Calculated properties

Compound  Symmetry  System  Theory  VBM depth below vacuum [eV]
TiSiC2  P3m1  (11-20) facet, film 4.9 angstroms in thickness  RPBE  4.07